Simulation summary

amorphous In-Ga-Zn oxide (In:Ga:Zn = 10:1:1), Zn atom (neighbours O at 1.81, 1.88 and 1.98 Å; nearest metal In at 2.94 Å; 2.48 Å from the defect) at an O vacancy (charge +2; the missing O was bonded to 2 In and 1 Zn; nearest metals In at 2.4 Å, Zn at 2.5 Å, In at 2.6 Å, In at 3.3 Å and In at 3.6 Å) / HSE06 ΔSCF on r2SCAN geometries (remark: not checked against measurements; a learned potential made the glass; the structure isn't a minimum in HSE06; includes a lasting rearrangement of the glass; without the cell's charged background, about 0.2 eV higher per unit of positive charge) / core-level Zn 2p binding-energy shift (relative to its element's mean in the defect-free film) 0.62 eV
amorphous In-Ga-Zn-O (In:Ga:Zn = 5:1:6), Zn atom (neighbours O at 1.94, 1.98 and 2.03 Å; H at 1.64 Å; nearest metal Zn at 2.87 Å; 1.64 Å from the defect) at an O vacancy holding one H (charge +1; as H on metal; the missing O was bonded to 1 In and 2 Zn; nearest metals Zn at 1.9 Å, Zn at 2.0 Å, In at 2.3 Å, Zn at 2.8 Å and Zn at 3.1 Å) / LAK ΔSCF on r2SCAN geometries (remark: not checked against measurements; a learned potential made the glass; includes a lasting rearrangement of the glass; without the cell's charged background, about 0.2 eV higher per unit of positive charge) / core-level Zn 2p binding-energy shift (relative to its element's mean in the defect-free film) 0.18 eV
a-InZnO (In:Zn = 1:5), Zn atom (with a share of the trapped electrons; neighbours O at 1.91 and 1.99 Å; nearest metal Zn at 2.43 Å; 1.3 Å from the defect) at an O vacancy (charge 0; the missing O was bonded to 1 In and 3 Zn; nearest metals Zn at 1.3 Å, Zn at 1.5 Å, Zn at 2.1 Å, In at 2.6 Å and In at 3.4 Å) / r2SCAN ΔSCF (remark: not checked against measurements; a learned potential made the glass; includes a lasting rearrangement of the glass) / core-level Zn 2p binding-energy shift (relative to its element's mean in the defect-free film) 0.41 eV
amorphous In-Ga-Zn-O (In:Ga:Zn = 1:1:4), random atom, no defects / LAK ΔSCF on r2SCAN geometries (remark: not checked against measurements; a learned potential made the glass) / core-level Zn 2p binding-energy shift (relative to its element's mean in the defect-free film, lowest of 12 sites) -0.54 eV / core-level Zn 2p binding-energy shift (relative to its element's mean in the defect-free film, highest of 12 sites) 0.47 eV / scatter (1σ) of the core-level Zn 2p binding-energy shift (over 12 sites) 0.27 eV / core-level Zn 2p binding-energy shift (relative to its element's mean in the defect-free film, mean over the 9 sites where it's bonded to 4 O) 0.00 eV / core-level Zn 2p binding-energy shift (relative to its element's mean in the defect-free film, mean over the 3 sites where it's bonded to 5 O) 0.01 eV
a-InZnO (In:Zn = 1:2), Zn atom (neighbours O at 1.88, 1.96 and 2.02 Å; H at 1.68 Å; nearest metal Zn at 2.72 Å; 1.68 Å from the defect) at an O vacancy holding two H (charge +2; as one H on metal and a hydroxyl; the missing O was bonded to 1 In and 3 Zn; nearest metals Zn at 1.7 Å, In at 1.9 Å, Zn at 2.2 Å, Zn at 2.7 Å and In at 3.3 Å) / HSE06 ΔSCF on r2SCAN geometries (remark: not checked against measurements; a learned potential made the glass; without the cell's charged background, about 0.2 eV higher per unit of positive charge) / core-level Zn 2p binding-energy shift (relative to its element's mean in the defect-free film) 0.70 eV
amorphous In-Ga-Zn oxide (In:Ga:Zn = 1:2:1), metal atom (of those within 4 Å) whose 1s level changes most at an O vacancy (charge +2) / r2SCAN ΔSCF (remark: not checked against measurements; a learned potential made the glass; without the cell's charged background, about 0.2 eV higher per unit of positive charge; some sites include a lasting rearrangement of the glass) / core-level Zn 2p binding-energy shift (relative to its element's mean in the defect-free film, mean over 12 sites where that is Zn) 0.69 eV / core-level Zn 2p binding-energy shift (relative to its element's mean in the defect-free film, lowest of 12 sites where that is Zn) -0.25 eV / core-level Zn 2p binding-energy shift (relative to its element's mean in the defect-free film, highest of 12 sites where that is Zn) 1.10 eV / core-level Zn 2p binding-energy shift (relative to its element's mean in the defect-free film, mean over the 6 sites where it's bonded to 3 O) 0.83 eV / core-level Zn 2p binding-energy shift (relative to its element's mean in the defect-free film, mean over the 6 sites where it's bonded to 4 O) 0.55 eV
a-InZnO (In:Zn = 2:1), Zn atom (neighbours O at 1.95, 2.04, 2.05, 2.11 and 2.45 Å; H at 1.97 Å; nearest metal Zn at 2.72 Å; 1.97 Å from the defect) at interstitial H (charge -1; as H on metal; nearest metals Zn at 2.0 Å, In at 2.0 Å, Zn at 2.0 Å, Zn at 2.3 Å and Zn at 3.1 Å) / LAK ΔSCF on r2SCAN geometries (remark: not checked against measurements; a learned potential made the glass; it may ionize in a larger cell; usually not the lowest form at this charge; without the cell's charged background, about 0.2 eV higher per unit of positive charge) / core-level Zn 2p binding-energy shift (relative to its element's mean in the defect-free film) -0.24 eV
a-Al$_{2}$O$_{3}$/a-InGaZn$_{4}$O$_{7}$ stack, Zn atom (bonded to 3 O at 1.88 Å; 2.6 Å from the defect's centre; 2.7 Å into the amorphous InGaZn4O7 from the interface) at an O vacancy (charge +2; 1.4 Å into the amorphous InGaZn4O7 from the interface) in a stack / HSE06 ΔSCF (remark: atoms' shifts narrowly missed their lab check; one small model of the interface) / core-level Zn 2p binding-energy shift (relative to the same atom without the defect) 1.12 eV
a-GaZnO (Ga:Zn = 1:5), Zn atom (with a share of the trapped electrons; neighbours O at 1.92, 2.06 and 2.15 Å; nearest metal Zn at 2.45 Å; 2.76 Å from the defect) at interstitial H (charge -1; as a hydroxyl; nearest metals Zn at 2.5 Å, Zn at 2.6 Å, Zn at 2.7 Å, Zn at 2.8 Å and Zn at 2.9 Å) / LAK ΔSCF on r2SCAN geometries (remark: not checked against measurements; a learned potential made the glass; metals trap two of the electrons, and in HSE06 such forms are almost never as stable as charge +1; includes a lasting rearrangement of the glass; without the cell's charged background, about 0.2 eV higher per unit of positive charge) / core-level Zn 2p binding-energy shift (relative to its element's mean in the defect-free film) 0.21 eV
amorphous In-Ga-Zn-O (In:Ga:Zn = 3:1:1), Zn atom (neighbours O at 1.89, 1.96 and 2.05 Å; H at 1.61 Å; nearest metal In at 2.93 Å; 1.61 Å from the defect) at interstitial H (charge -1; as H on metal; nearest metals Zn at 1.6 Å, In at 1.9 Å, In at 3.0 Å, In at 3.4 Å and In at 3.5 Å) / r2SCAN ΔSCF (remark: not checked against measurements; a learned potential made the glass; usually not the lowest form at this charge; without the cell's charged background, about 0.2 eV higher per unit of positive charge) / core-level Zn 2p binding-energy shift (relative to its element's mean in the defect-free film) 0.07 eV
amorphous In-Ga-Zn oxide (In:Ga:Zn = 1:3:6), nearest metal to an H on metal at interstitial H (charge -1) / r2SCAN ΔSCF (remark: not checked against measurements; a learned potential made the glass; without the cell's charged background, about 0.2 eV higher per unit of positive charge; some sites include a lasting rearrangement of the glass; most sites probably have a lower form) / core-level Zn 2p binding-energy shift (relative to its element's mean in the defect-free film, mean over the 18 sites where it's bonded to 3 O and 1 H) 0.13 eV / core-level Zn 2p binding-energy shift (relative to its element's mean in the defect-free film, mean over the 5 sites where it's bonded to 4 O and 1 H) 0.05 eV
a-InZnO (In:Zn = 1:3), Zn atom (with a share of the trapped electrons; neighbours O at 1.90 and 2.05 Å; nearest metal Zn at 2.45 Å; 1.75 Å from the defect) at an O vacancy (charge 0; the missing O was bonded to 1 In and 3 Zn; nearest metals Zn at 1.8 Å, Zn at 1.9 Å, In at 2.2 Å, Zn at 2.8 Å and Zn at 3.4 Å) / HSE06 ΔSCF on r2SCAN geometries (remark: not checked against measurements; a learned potential made the glass) / core-level Zn 2p binding-energy shift (relative to its element's mean in the defect-free film) 0.28 eV
amorphous In-Ga-Zn-O (In:Ga:Zn = 5:1:3), Zn atom (with a share of the trapped electrons; neighbours O at 1.98, 2.00 and 2.04 Å; nearest metal In at 2.58 Å; 2.99 Å from the defect) at interstitial H (charge -1; as a hydroxyl; nearest metals In at 2.5 Å, In at 2.6 Å, In at 2.6 Å, Ga at 2.7 Å and Zn at 3.0 Å) / r2SCAN ΔSCF (remark: not checked against measurements; a learned potential made the glass; it may ionize in a larger cell; metals trap two of the electrons, and in HSE06 such forms are almost never as stable as charge +1; without the cell's charged background, about 0.2 eV higher per unit of positive charge) / core-level Zn 2p binding-energy shift (relative to its element's mean in the defect-free film) -0.09 eV
a-GaZnO (Ga:Zn = 1:2), Zn atom (neighbours O at 1.89, 1.89, 2.13 and 2.14 Å; nearest metal Zn at 2.73 Å; 3.43 Å from the defect) at an O vacancy (charge +2; the missing O was bonded to 3 Zn; nearest metals Zn at 1.8 Å, Zn at 1.9 Å, Ga at 3.0 Å, Ga at 3.1 Å and Ga at 3.2 Å) / LAK ΔSCF on r2SCAN geometries (remark: not checked against measurements; a learned potential made the glass; includes a lasting rearrangement of the glass; without the cell's charged background, about 0.2 eV higher per unit of positive charge) / core-level Zn 2p binding-energy shift (relative to its element's mean in the defect-free film) 0.28 eV
amorphous SiO2 on amorphous InGaZnO4 (model 2), Zn atom (bonded to 4 O at 1.97 to 2.18 Å; 4.5 Å from the defect's centre; 0.9 Å into the amorphous InGaZnO4 from the interface) at an O vacancy with 2 N in place of 2 O beside it (charge +6; 4.0 Å into the amorphous InGaZnO4 from the interface) in a stack / PBEsol ΔSCF on HSE06 geometries (remark: atoms' shifts narrowly missed their lab check; one small model of the interface; includes a wider rearrangement of the stack; an unsure alignment; atoms move off their sites; the defect has rebonded away from its first site; a final state kept from drawing electrons into an empty level) / core-level Zn 2p binding-energy shift (relative to the same atom without the defect) 1.47 eV / initial-state part of the Zn 2p shift (relative to the same atom without the defect) 1.39 eV / final-state (screening) part of the Zn 2p shift (relative to the same atom without the defect) 0.08 eV
amorphous In-Ga-Zn-O (In:Ga:Zn = 3:1:2), Zn atom (neighbours O at 2.00, 2.06, 2.08, 2.15 and 2.15 Å; nearest metal Zn at 3.04 Å; 2.56 Å from the defect) at interstitial H (charge +1; as a hydroxyl; nearest metals In at 2.4 Å, In at 2.4 Å, Ga at 2.4 Å, Zn at 2.6 Å and Zn at 3.2 Å) / LAK ΔSCF on r2SCAN geometries (remark: not checked against measurements; a learned potential made the glass; without the cell's charged background, about 0.2 eV higher per unit of positive charge) / core-level Zn 2p binding-energy shift (relative to its element's mean in the defect-free film) 0.32 eV
amorphous In-Ga-Zn-O (In:Ga:Zn = 3:2:1), Zn atom (with a share of the trapped electrons; neighbours O at 2.02, 2.06 and 2.10 Å; nearest metal Ga at 2.71 Å; 1.48 Å from the defect) at an O vacancy (charge 0; the missing O was bonded to 2 In, 1 Ga and 1 Zn; nearest metals Zn at 1.5 Å, Ga at 1.7 Å, In at 2.2 Å, In at 2.7 Å and In at 3.2 Å) / r2SCAN ΔSCF (remark: not checked against measurements; a learned potential made the glass) / core-level Zn 2p binding-energy shift (relative to its element's mean in the defect-free film) 0.39 eV
zincblende GaP, zinc-oxygen pair (Zn$_{Ga}$–O$_{P}$), charge 0, atom: Zn with 3 P at 2.29 Å, part of the defect / PBEsol ΔSCF on r2SCAN geometries (remark: such values missed their lab check, which had only other elements; one k-point can split like atoms by about 0.3 eV) / core-level Zn 2p binding-energy shift (relative to Zn on Ga's site at charge -1) 0.81 eV
amorphous Ga-Zn oxide (Ga:Zn = 2:1), Zn atom (neighbours O at 1.87, 1.94, 2.00 and 2.04 Å; nearest metal Ga at 3.04 Å), defect-free, quenched sample 6 / HSE06 ΔSCF on r2SCAN geometries (remark: not checked against measurements; a learned potential made the glass) / core-level Zn 2p binding-energy shift (relative to its element's mean in the defect-free film) -0.22 eV
glassy InGaZnO$_{4}$, Zn atom (with a share of the trapped electrons; neighbours O at 1.94, 2.02 and 2.11 Å; nearest metal Ga at 2.58 Å; 1.56 Å from the defect) at an O vacancy with one H 2.3 Å away (charge -1; as H on metal; the missing O was bonded to 1 In and 2 Ga; the metals nearest to the vacant site are Ga at 1.5 Å, Zn at 1.6 Å, Zn at 2.3 Å, Ga at 2.5 Å and Ga at 3.0 Å) / LAK ΔSCF on r2SCAN geometries (remark: not checked against measurements; a learned potential made the glass; metals trap two of the electrons, and in HSE06 such forms are almost never as stable as charge +1; without the cell's charged background, about 0.2 eV higher per unit of positive charge) / core-level Zn 2p binding-energy shift (relative to its element's mean in the defect-free film) -0.20 eV
amorphous In-Ga-Zn oxide (In:Ga:Zn = 4:2:3), nearest metal to an H on metal at an O vacancy holding one H (charge -1; with two electrons trapped on metals) / r2SCAN ΔSCF (remark: not checked against measurements; a learned potential made the glass; without the cell's charged background, about 0.2 eV higher per unit of positive charge; most sites may ionize in a larger cell; most sites are probably less stable than at charge +1) / core-level Zn 2p binding-energy shift (relative to its element's mean in the defect-free film, mean over 8 sites where that is Zn) -0.09 eV / core-level Zn 2p binding-energy shift (relative to its element's mean in the defect-free film, lowest of 8 sites where that is Zn) -0.34 eV / core-level Zn 2p binding-energy shift (relative to its element's mean in the defect-free film, highest of 8 sites where that is Zn) 0.17 eV
sphalerite ZnSe, lithium at the zinc position (Li$_{Zn}$), charge -1, atom: Zn with 4 Se at 2.41 to 2.47 Å, 4.0 Å from the defect / PBEsol ΔSCF on r2SCAN geometries (remark: such values missed their lab check, which had only other elements) / core-level Zn 2p binding-energy shift (relative to the perfect crystal) -0.36 eV
amorphous In-Ga-Zn-O (In:Ga:Zn = 2:1:1), Zn atom (neighbours O at 1.90, 1.92 and 2.15 Å; H at 1.70 Å; nearest metal In at 2.88 Å; 1.7 Å from the defect) at an O vacancy holding one H (charge -1; as H on metal; the missing O was bonded to 3 In and 1 Zn; nearest metals Zn at 1.7 Å, In at 1.9 Å, In at 2.0 Å, In at 2.4 Å and Ga at 3.7 Å) / HSE06 ΔSCF on r2SCAN geometries (remark: not checked against measurements; a learned potential made the glass; it may ionize in a larger cell; metals trap two of the electrons, and in HSE06 such forms are almost never as stable as charge +1; without the cell's charged background, about 0.2 eV higher per unit of positive charge) / core-level Zn 2p binding-energy shift (relative to its element's mean in the defect-free film) 0.01 eV
amorphous Ga-Zn oxide (Ga:Zn = 1:1), Zn atom (neighbours O at 1.95, 2.09, 2.14 and 2.46 Å; H at 1.67 Å; nearest metal Zn at 2.88 Å; 1.67 Å from the defect) at an O vacancy holding one H (charge +1; as H on metal; the missing O was bonded to 1 Ga and 2 Zn; nearest metals Zn at 1.7 Å, Zn at 2.0 Å, Ga at 2.9 Å, Ga at 3.0 Å and Ga at 3.4 Å) / r2SCAN ΔSCF (remark: not checked against measurements; a learned potential made the glass; without the cell's charged background, about 0.2 eV higher per unit of positive charge) / core-level Zn 2p binding-energy shift (relative to its element's mean in the defect-free film) 0.56 eV
zinc-blende ZnS (F-43m), vacancy of S, charge -2, atom: Zn with 1 Zn at 2.41 Å and 3 S at 2.44 to 2.72 Å, 1.9 Å from the defect / r2SCAN ΔSCF (remark: such values missed their lab check, which had only other elements) / core-level Zn 2p binding-energy shift (relative to the perfect crystal) -1.41 eV / initial-state part of the Zn 2p shift (relative to the perfect crystal) -1.20 eV / final-state (screening) part of the Zn 2p shift (relative to the perfect crystal) -0.21 eV
amorphous In-Zn oxide (In:Zn = 1:1), Zn atom (neighbours O at 1.92, 1.96, 2.00 and 2.07 Å; nearest metal Zn at 2.81 Å), defect-free, quenched sample 5 / HSE06 ΔSCF on r2SCAN geometries (remark: not checked against measurements; a learned potential made the glass) / core-level Zn 2p binding-energy shift (relative to its element's mean in the defect-free film) -0.17 eV
alpha-Al$_{2}$O$_{3}$, zinc-gallium pair (Zn$_{Al}$–Ga$_{Al}$), charge -1, atom: Zn with 6 O at 1.94 to 2.19 Å, part of the defect / HSE06 ΔSCF on r2SCAN geometries (remark: such values missed their lab check, which had only other elements) / core-level Zn 2p binding-energy shift (relative to Zn on Al's site at charge -1) 0.01 eV
amorphous In-Ga-Zn oxide (In:Ga:Zn = 1:3:2), Zn atom (with a share of the trapped electrons; neighbours O at 1.94 and 1.97 Å; nearest metal Ga at 2.49 Å; 1.16 Å from the defect) at an O vacancy with one H 3.6 Å away (charge -1; as H on metal; the missing O was bonded to 1 Ga and 3 Zn; the metals nearest to the vacant site are Zn at 1.2 Å, Ga at 1.6 Å, Zn at 2.4 Å, Ga at 3.0 Å and Ga at 3.5 Å) / HSE06 ΔSCF on r2SCAN geometries (remark: not checked against measurements; a learned potential made the glass; metals trap two of the electrons, and in HSE06 such forms are almost never as stable as charge +1; without the cell's charged background, about 0.2 eV higher per unit of positive charge) / core-level Zn 2p binding-energy shift (relative to its element's mean in the defect-free film) 0.30 eV
a-Al$_{2}$O$_{3}$/a-InGaZnO$_{4}$ stack, Zn atom (bonded to 3 O at 1.92 to 2.22 Å and 1 Ga at 2.45 Å; 1.6 Å from the defect's centre; 0.7 Å into the amorphous InGaZnO4 from the interface) at an O vacancy (charge 0; 0.2 Å into the amorphous InGaZnO4 from the interface) in a stack / PBEsol ΔSCF on HSE06 geometries (remark: atoms' shifts narrowly missed their lab check; one small model of the interface) / core-level Zn 2p binding-energy shift (relative to the same atom without the defect) 0.03 eV / initial-state part of the Zn 2p shift (relative to the same atom without the defect) 0.60 eV / final-state (screening) part of the Zn 2p shift (relative to the same atom without the defect) -0.57 eV
a-HfO$_{2}$/a-In$_{3}$GaZn$_{2}$O$_{8}$ stack, Zn atom (bonded to 4 O at 1.89 to 1.98 Å; 3.9 Å from the defect's centre; 0.3 Å into the amorphous In3GaZn2O8 from the interface) at interstitial O (charge 0; 0.4 Å into the amorphous In3GaZn2O8 from the interface) in a stack / PBEsol ΔSCF on HSE06 geometries (remark: atoms' shifts narrowly missed their lab check; one small model of the interface) / core-level Zn 2p binding-energy shift (relative to the mean line inside the amorphous In3GaZn2O8 without the defect) 0.00 eV / initial-state part of the Zn 2p shift (relative to the mean line inside the amorphous In3GaZn2O8 without the defect) 0.15 eV / final-state (screening) part of the Zn 2p shift (relative to the mean line inside the amorphous In3GaZn2O8 without the defect) -0.15 eV
amorphous In-Ga-Zn-O (In:Ga:Zn = 2:1:3), nearest metal to an H on metal at an O vacancy holding two H (charge 0) / HSE06 ΔSCF on r2SCAN geometries (remark: not checked against measurements; a learned potential made the glass) / core-level Zn 2p binding-energy shift (relative to its element's mean in the defect-free film, mean over 6 sites where that is Zn) 0.26 eV / core-level Zn 2p binding-energy shift (relative to its element's mean in the defect-free film, lowest of 6 sites where that is Zn) -0.22 eV / core-level Zn 2p binding-energy shift (relative to its element's mean in the defect-free film, highest of 6 sites where that is Zn) 1.04 eV / scatter (1σ) of the core-level Zn 2p binding-energy shift (over 6 sites where that is Zn) 0.50 eV
amorphous In-Zn oxide (In:Zn = 5:1), Zn atom (neighbours O at 1.90, 1.92 and 1.95 Å; H at 1.74 Å; nearest metal In at 2.84 Å; 1.74 Å from the defect) at interstitial H (charge -1; as H on metal; nearest metals Zn at 1.7 Å, In at 2.2 Å, In at 2.4 Å, Zn at 3.1 Å and In at 3.1 Å) / HSE06 ΔSCF on r2SCAN geometries (remark: not checked against measurements; a learned potential made the glass; usually not the lowest form at this charge; includes a lasting rearrangement of the glass; without the cell's charged background, about 0.2 eV higher per unit of positive charge) / core-level Zn 2p binding-energy shift (relative to its element's mean in the defect-free film) 0.02 eV